At the r2SCAN+rVV10 level, the (001) surface of MgRh2Si (Cmcm) (14.0 Å film) (remark: doubtful: it includes the strain energy of another functional's geometry) shows a surface energy of 2.30 J/m².

According to BEEF-vdW, As substituting for N (next to 1 Hf, 4 Nb and 1 Ti) in HfTi2NbN4 (P4mm) (1 in 16) has a density of states within about 0.4 eV of the Fermi level of 0.369 states/eV per atom.